RPBE on rescaled PBEsol geometries gives the solute In on the (110) surface of Mo (Im-3m) (unreconstructed, with the step along [1-11], on the vicinal (5 4 -1) surface with terraces 11.5 Å wide, one In per 8.1 Å of step) (remark: not checked against measurements) a step binding energy (most stable step site vs. most stable terrace site, positive if the step is favored) of 0.12 eV, a step energy change Δβ per unit length (In moved from terrace to step) of -14 meV/Å, a log10 of the step-to-terrace site occupancy ratio (most stable site of each, dilute Boltzmann estimate at 25 °C) of 1.9, a log10 of the step-to-terrace site occupancy ratio (most stable site of each, dilute Boltzmann estimate at 200 °C) of 1.2 and a log10 of the step-to-terrace site occupancy ratio (most stable site of each, dilute Boltzmann estimate at 400 °C) of 0.9.
RPBE on rescaled PBEsol geometries predicts that adsorbed atomic N on the (100) surface of Cu (Fm-3m) (unreconstructed, with the step along [011], on the vicinal (9 -1 1) surface with terraces 11.4 Å wide, one N per 7.6 Å of step) (remark: not checked against measurements; the binding is too near zero to tell its sign) has a step binding energy (most stable step site vs. most stable terrace site, positive if the step is favored) of -0.05 eV, a step energy change Δβ per unit length (N moved from terrace to step) of 7 meV/Å, a log10 of the step-to-terrace site occupancy ratio (most stable site of each, dilute Boltzmann estimate at 25 °C) of -0.9, a log10 of the step-to-terrace site occupancy ratio (most stable site of each, dilute Boltzmann estimate at 200 °C) of -0.6 and a log10 of the step-to-terrace site occupancy ratio (most stable site of each, dilute Boltzmann estimate at 400 °C) of -0.4.